Q: What does r²SCAN give for AlTh (space group Pnma) (remark: the magnetic order is undecided)?
A: The maximum local magnetic moment is 0.14 μ_B, the saturation magnetic polarisation Js is 0.10 T, the absolute value of the spin polarization at EF is 24 % and the energy gain of the FM state over the most stable alternative spin configuration is 4 meV per magnetic atom.

Q: What does r²SCAN+rVV10 give for RuSe2O6 (space group Imm2)?
A: The maximum local magnetic moment is 0.59 μ_B, the saturation magnetic polarisation Js is 0.00 T and the energy gain of the FM state over the most stable alternative spin configuration is -72.7 meV per magnetic atom.

Task: estimate the r²SCAN result for GdOsSi3 (space group I4mm).
Answer: maximum local magnetic moment 7.05 μ_B, saturation magnetic polarisation Js 0.00 T, absolute value of the spin polarization at EF 0.0 % and energy gain of the FM state over the most stable alternative spin configuration -11 meV per magnetic atom

Task: estimate the r²SCAN+rVV10 result for AgCl₆GdRb₂ (space group Fm3̄m) (remark: the magnetic order is undecided).
Answer: maximum local magnetic moment 6.93 μ_B, saturation magnetic polarisation Js 0.27 T and energy gain of the FM state over the most stable alternative spin configuration 0.0 meV per magnetic atom

Q: What does r²SCAN give for Ge₅Rh₃Y₂ (space group Ibam) (remark: the magnetic order is undecided)?
A: The maximum local magnetic moment is 0.11 μ_B, the saturation magnetic polarisation Js is 0.01 T, the absolute value of the spin polarization at EF is 9 % and the energy gain of the FM state over the most stable alternative spin configuration is 0.0 meV per magnetic atom.

Q: What does PBE give for CoAlCr2O6 (space group R3)?
A: The maximum local magnetic moment is 2.20 μ_B, the saturation magnetic polarisation Js is 0.00 T and the energy gain of the FM state over the most stable alternative spin configuration is -121 meV per magnetic atom.

Task: estimate the r²SCAN result for F₆TlYb₂ (space group I4̄2m).
Answer: maximum local magnetic moment 0.50 μ_B, saturation magnetic polarisation Js 0.07 T, absolute value of the spin polarization at EF 100 % and energy gain of the FM state over the most stable alternative spin configuration 0.0 meV per magnetic atom

Q: What does r²SCAN+U give for Bi3Ni2TaO9 (space group P-3m1)?
A: The maximum local magnetic moment is 1.64 μ_B, the saturation magnetic polarisation Js is 0.00 T and the energy gain of the FM state over the most stable alternative spin configuration is -69 meV per magnetic atom.

Q: What does r²SCAN give for CCoMn₂Zn (space group P4/mmm)?
A: The maximum local magnetic moment is 3.05 μ_B, the saturation magnetic polarisation Js is 1.55 T, the absolute value of the spin polarization at EF is 41 % and the energy gain of the FM state over the most stable alternative spin configuration is 31 meV per magnetic atom.

Task: estimate the r²SCAN+rVV10 result for As₂CsCuMn₂ (space group P4/nmm).
Answer: maximum local magnetic moment 3.97 μ_B, saturation magnetic polarisation Js 0.00 T and energy gain of the FM state over the most stable alternative spin configuration -376 meV per magnetic atom

Q: What does r²SCAN give for Mn3AlH (space group P4mm)?
A: The maximum local magnetic moment is 2.68 μ_B, the saturation magnetic polarisation Js is 0.00 T, the absolute value of the spin polarization at EF is 0.0 % and the energy gain of the FM state over the most stable alternative spin configuration is -58 meV per magnetic atom.

Q: What does r²SCAN+U give for AgNiF6 (space group P-1)?
A: The maximum local magnetic moment is 1.04 μ_B and the saturation magnetic polarisation Js is 0.00 T.

Q: What does r²SCAN give for LaO₄SrTi (space group C2/m)?
A: The maximum local magnetic moment is 0.62 μ_B, the saturation magnetic polarisation Js is 0.00 T, the absolute value of the spin polarization at EF is 0.0 % and the energy gain of the FM state over the most stable alternative spin configuration is -5 meV per magnetic atom.

Task: estimate the r²SCAN+U result for CrMoNa₂O₄ (space group P2/m).
Answer: maximum local magnetic moment 2.47 μ_B, saturation magnetic polarisation Js 0.00 T and energy gain of the FM state over the most stable alternative spin configuration -86.2 meV per magnetic atom

Q: What does r²SCAN+rVV10 give for AgCl₆Cs₂Hg (space group I4/mmm)?
A: The maximum local magnetic moment is 0.28 μ_B and the saturation magnetic polarisation Js is 0.00 T.

Task: estimate the r²SCAN result for Ag₃F₁₂K₅ (space group P1̄) (remark: the magnetic order is undecided).
Answer: maximum local magnetic moment 0.56 μ_B and absolute value of the spin polarization at EF 35 %

Q: What does r²SCAN give for Ca2MnS3 (space group P-3m1)?
A: The maximum local magnetic moment is 4.45 μ_B, the saturation magnetic polarisation Js is 0.00 T and the energy gain of the FM state over the most stable alternative spin configuration is -3.5 meV per magnetic atom.

Q: What does r²SCAN give for Co₂F₇Rb (space group P4/mbm)?
A: The maximum local magnetic moment is 3.02 μ_B and the saturation magnetic polarisation Js is 0.00 T.

Q: What does r²SCAN+U give for Li3FeO4 (space group Pmn21)?
A: The maximum local magnetic moment is 2.37 μ_B, the saturation magnetic polarisation Js is 0.00 T and the energy gain of the FM state over the most stable alternative spin configuration is -2 meV per magnetic atom.

Q: What does r²SCAN give for FeGa₂Se₄ (space group P4̄2m)?
A: The maximum local magnetic moment is 3.31 μ_B, the saturation magnetic polarisation Js is 0.00 T and the energy gain of the FM state over the most stable alternative spin configuration is -24 meV per magnetic atom.

Task: estimate the r²SCAN+rVV10 result for Ac₄F₂S₃ (space group R3̄m).
Answer: maximum local magnetic moment 0.03 μ_B, saturation magnetic polarisation Js 0.03 T, absolute value of the spin polarization at EF 0.0 % and energy gain of the FM state over the most stable alternative spin configuration 16.1 meV per magnetic atom

Experiment gives MnRh (tetragonal CuAu (L1_0) type, P4/mmm) an ordered moment of 2.3 μB (for Mn, 77 K, neutron diffraction).
Q: What does r²SCAN give for B2 MnRh (remark: the magnetic order is undecided)?
A: The maximum local magnetic moment is 3.90 μ_B, the saturation magnetic polarisation Js is 0.00 T, the absolute value of the spin polarization at EF is 0.0 % and the energy gain of the FM state over the most stable alternative spin configuration is -1 meV per magnetic atom.

Q: What does PBEsol give for Na2Mn2Si2O7 (space group C2)?
A: The maximum local magnetic moment is 3.78 μ_B, the saturation magnetic polarisation Js is 0.00 T and the energy gain of the FM state over the most stable alternative spin configuration is -99 meV per magnetic atom.

Q: What does r²SCAN give for Fe₂RhSi (space group P4₂/mmc)?
A: The maximum local magnetic moment is 3.04 μ_B, the saturation magnetic polarisation Js is 1.33 T, the absolute value of the spin polarization at EF is 11 % and the energy gain of the FM state over the most stable alternative spin configuration is 129 meV per magnetic atom.